AgScS2 (space group R3m, no. 160), V_Sc^{×}, calculated in a cell of 28 atoms | DFT (PBE) | average outward movement of the atoms coordinating the defect site 0.072 angstrom | maximum change in position of a host atom 0.563 angstrom